DFT results

The reaction O-[C3H9Si]* + MoOCl4 → O-MoCl4(O[C3H9Si])* at a full inhibitor layer of (dimethylamino)trimethylsilane (bound by SiMe3(NMe2) + H* → SiC3H9* + C2H7N; 2.7 per nm²) on amorphous Al2O3 with 7.2 OH per nm² (1.11 nm² cell, gas at 10 Pa) was studied in transition-state theory on rev-vdW-DF2//r²SCAN+rVV10 (remark: not checked against measurements; an unconfirmed saddle; one patch of a glass that a learned potential made; the slab has a lower form; with estimated vibrations), where its log10(k/s⁻¹) from the adsorbed state at 400 °C equals -0.2.
Within LAK on r²SCAN geometries, an H atom (neighbours Zn at 1.74 Å (which has 3 O), In at 1.94 Å (5 O); nearest O at 2.57 and 2.69 Å) at an O vacancy holding one H (charge +1; as H on metal; the missing O was bonded to 1 In, 2 Ga and 1 Zn; nearest metals Zn at 1.9 Å, In at 2.0 Å, Ga at 2.4 Å, Ga at 2.9 Å and Ga at 3.2 Å) in a-InGaZnO (In:Ga:Zn = 1:2:1) (remark: such values missed their lab check, which had only other elements; a learned potential made the glass; includes a lasting rearrangement of the glass) is found to have a NQCC C_Q for ²H of 0.045 MHz and a quadrupolar asymmetry parameter η_Q of 0.51.